Simulation summary

PBEsol predicts that barium aluminum niobate (Fm-3m) (+1% (111) biaxial strain) has an E_strained − E_unstrained of 2.688 meV/atom and a mean in-plane stress σ∥ (positive = tensile) of 3.739 GPa.
r2SCAN gives Y3N2 (R-3m) (remark: doubtful: the cell is unstable against strain in DFT) an elastic constant C11 of 215.8 GPa, an elastic constant C12 of 62.07 GPa, an elastic constant C13 of 35.08 GPa, an elastic constant C33 of 197.4 GPa and an elastic constant C44 of -17.51 GPa.
r2SCAN+SOC predicts that Cd6Cu (R-3) has a volume per atom of 20.6 Å³/atom.
r2SCAN gives Fe3CoPtNi7 (Pmm2) a magnetic moment per atom of 1.39 μ_B/atom.
r2SCAN gives Na3Ba3As2Bi (P-62m) (under 3 GPa) a computed minimum direct band gap of 1.125 eV.
PBEsol predicts that TaPt2S4Te2 (C2/m) (+4.5% (001) biaxial strain) has a volume per atom of 23.0 Å³/atom.
PBEsol+SOC predicts that MnFeGe (Pmmn) has a magnetic moment per atom of 1.58 μ_B/atom.
r2SCAN+D3(BJ) predicts that WMoSSe2Te (P3m1) (-2% biaxial strain in the (0001) plane) has a perpendicular strain ε⊥ along the (0001) normal of 0.865 %.
HSE06 predicts that YFeIn (C2/m) (remark: doubtful: it relaxed to a cell whose proportions differ from the given one's by over 8%) has a magnetic moment per atom of 0.90 μ_B/atom.
PBEsol predicts that L12 TaCo3 (shear strain of +0.75% between the [001] and [110] directions) has a DOS near EF (about ±0.2 eV) of 0.992 states/eV per atom, a Fermi-surface average of vF of 2.522 10⁵ m/s, an E_strained − E_unstrained of 0.386 meV/atom and a shear stress of 1.424 GPa.
HSE06 gives MoNi3 (R-3m) a DOS near EF (about ±0.2 eV) of 0.540 states/eV per atom, a spin polarization around the Fermi energy of -17.49 % and a maximum site-projected spin moment of 1.098 μB.
N12-SX predicts that LiICl2 (P63/mmc) (at 0.5 GPa) has a lowest photon energy hν with α ≥ 10 μm⁻¹ of 4.571 eV, a reflectivity at 589 nm of 11.73 %, a n at 589 nm of 2.042, an Im(ñ) at 589 nm of 0.001, a n at 193 nm of 1.016 and an Im(ñ) at 193 nm of 1.210.